Within HISS, a (101)-oriented tetragonal RhPt4Al5 surface (space group P4/m) (slab thickness = 5.6 Å) is found to have a work function of 4.55 eV.